Calculated properties

Compound & Space group & Theory & Remark & Formation energy [eV per atom] \\
\hline
Cs$_{2}$SnI$_{3}$Br & No. 107 & GGA-PBEsol & - & -1.33 \\
Ag$_{2}$TiCrS$_{4}$ & No. 10 & optB86b-vdW & doubtful: it includes the strain energy of another functional's geometry & -0.78 \\
ZnHg$_{3}$Se$_{4}$ & No. 121 & PET-MAD-S 1.6+D3(BJ) (machine-learned potential) & - & -0.39 \\
BeZn3Se2STe & Cm & GGA-PBEsol & - & -0.62 \\
Zr2TiRh & P4/mmm & LDA & - & -0.40 \\
BaCaIn2Al2Te8 & P422 & GGA-PBEsol & - & -0.76 \\
CsRbLiAlH$_{6}$ & No. 156 & r²SCAN & - & -0.37 \\
Sr2Pd2Au2Si3Ge & C2 & r2SCAN+SOC & - & -0.65 \\
Ga$_{5}$P$_{2}$As$_{2}$Sb & No. 119 & PET-OMat-S (machine-learned potential) & - & -0.29 \\
Ca2MgO3 & P-3m1 & LDA & - & -3.25 \\
In$_{5}$As$_{3}$Sb$_{2}$ & No. 160 & HSE06 & doubtful: it includes the strain energy of another functional's geometry & -0.28 \\
NaPN$_{2}$ & No. 227 & PET-OMat-S (machine-learned potential) & - & -0.46 \\
Ba$_{3}$La$_{4}$O$_{9}$ & No. 148 & SCAN+rVV10 & doubtful: it includes the strain energy of another functional's geometry & -3.41 \\
TaTi5C3N3 & P4mm & PET-MAD-S 1.6 (machine-learned potential) & - & -1.47 \\
PbGeAs$_{2}$ & No. 122 & vdW-DF3-opt1 & - & 0.11 \\
In$_{4}$AlSb$_{3}$P$_{2}$ & No. 8 & GGA-PBEsol & - & -0.12 \\
In$_{2}$Ga$_{2}$S$_{5}$Se & No. 5 & SevenNet-l3i5 (machine-learned potential) & - & -0.46 \\
Al6P3As2Sb & P-4m2 & TM & - & -0.37 \\
MgTi$_{4}$AlC$_{2}$ & No. 187 & HSE06 & - & -0.71 \\
CdZnSSe & Pmn21 & LDA & doubtful: it includes the strain energy of another functional's geometry & -0.67 \\
CdTi$_{2}$Mo & No. 123 & PET-OMat-S (machine-learned potential) & - & -0.13 \\
PbSnSSe & No. 166 & r²SCAN & - & -0.54 \\
In2Sb2SeSTe4 & Cm & r2SCAN+D4 & - & -0.37 \\
K$_{3}$MgCoBiO$_{6}$ & No. 5 & GGA-PBEsol & - & -1.45 \\